{"formula": "NiSe2", "sg": "P-3m1, No. 164", "case": "under biaxial strain of +2.4% in the (0001) plane, other dimensions fixed", "xc": "HSE06+D3(BJ)", "computed VBM–CBM gap [eV]": 0.00}